{"compound": "SiS2", "system": "2D form, bilayer, one layer rotated by 180°, S over deeper-lying S", "method": "LDA", "electron affinity [eV]": 5.31}